Crystal & Space group & System & Method & Energy relative to the unstrained structure [meV per atom] & Uniaxial stress (tension positive) [GPa] \\
\hline
Hf4ZrC4O & R3m & +1.6% uniaxial strain along [1-100], other dimensions held & MACE-MPA-0 (machine-learned potential) & 4.762 & 7.426 \\